Calculations on Ag₉Cu(110) surface (P4/mmm) (8.1 Å film) with r2SCAN yield a work function of 4.2 eV. Calculations on SrMgZn₂(112̄0) surface (R3̄m) (4.6 Å film) with HSE06 yield a work function of 3.2 eV. Calculations on RhNiCu₂(100) surface (I4̄m2) (7.3 Å film) with PBEsol yield a work function of 5.0 eV. Calculations on ZrCr₂Al₄(101) surface (I4/mmm) (11.8 Å film) with r2SCAN-L yield a work function of 4.5 eV. With HSE06, we obtain for Zr₂Sn(100) surface (P4/nmm) (6.1 Å film) a work function of 3.5 eV. With HSE06, we obtain for Hf₃NbN₄(112̄0) surface (R3̄m) (7.9 Å film) a work function of 3.6 eV. Calculations on a slab model of the (001) surface of Nb (about 14 Å thick) with rMS-RPBEl yield a work function of 4.4 eV. With GAM, we obtain for NbNi₂Sn(110) surface (Fm3̄m) (8.7 Å film) a work function of 4.3 eV. With PBEsol, we obtain for Sc₄ZrN₅(010) surface (Immm) (8.9 Å film) (remark: doubtful) a work function of 2.6 eV. With LDA, we obtain for rock-salt PuBi(110) surface (8.9 Å film) (remark: not the ground state) a work function of 4.1 eV. Calculations on a (11-20) film of LaHg2 (about 8 Å thick) with LDA yield a work function of 4.1 eV. Calculations on CsCuF₃(100) surface (P4/mbm) (9.7 Å film) with PBEsol (remark: doubtful) yield a work function of 5.7 eV.